DFT results

Formula	Space group	System	Method	Remark	Mean electron effective mass [m_e]
HfO6Sr2Zr	Fm-3m, cubic	-	LDA+U	-	0.46
BrH2I3Y2	P-6m2, hexagonal	ordered, space group P3m1, 15% unlike pairs	GLLB-SC	-	0.98
AgO3Ta	C2/m, monoclinic	-	DFT (r2SCAN)	-	0.52
BrClFH3Si	Pnma, orthorhombic	-	rVV10	-	3.87
CHCl3	P63	at 3 GPa	HSE06+D3	-	1.31
Ca2HfO6Ti	I4/m, tetragonal	6 GPa	DFT (PBEsol)	doubtful	1.04
Ag2F4Zn	I4/mmm, tetragonal	-	DFT (PBEsol)	-	0.38
FePSe	P21/c, monoclinic	+0.75% [001] uniaxial strain	DFT (PBEsol)	doubtful: the gap is so narrow that the bands may be inverted	1.98
C18H14O2S2	P-1, triclinic	4 GPa	rVV10	doubtful	0.90
InN4ScY2	C2/m, monoclinic	-	DFT (PBEsol)	-	0.37
RbKH2S2O6	P1	-3% uniaxial strain along [001]	DFT (r2SCAN)	-	1.41
rhombohedral S	R-3	+2.25% biaxial strain in the (0001) plane	DFT (LDA)	-	0.64